[SevenNet-l3i5 (machine-learned potential)] Sn₁₂CuAu₆ (space group R3̄, No. 148): bulk modulus K = 56 GPa
[PET-OMat-S+D3(BJ) (machine-learned potential)] Al₆GaIn₃As₆Sb₄ (space group C2, No. 5): bulk modulus K = 58 GPa
[GGA-PBEsol] NbTi₅ (space group P2/m, No. 10) (remark: doubtful: it relaxed to a cell whose proportions differ from the given one's by over 8%): bulk modulus K = 126 GPa
[MACE-MPA-0 (machine-learned potential)] Rh₄NbHf₅ (space group P4/mmm, No. 123): bulk modulus K = 164 GPa
[r²SCAN] PtTaGe (space group P2₁/m, No. 11): bulk modulus K = 195 GPa
[GGA-PBEsol] Sc₂Ba₂Sb₂P (space group I4/mmm, No. 139): bulk modulus K = 46 GPa
[GGA-PBEsol] Zr₅Sc₄ (space group I4/mmm, No. 139): bulk modulus K = 75 GPa
[GGA-PBEsol] GaPdSc (space group P6̄2m, No. 189): bulk modulus K = 121 GPa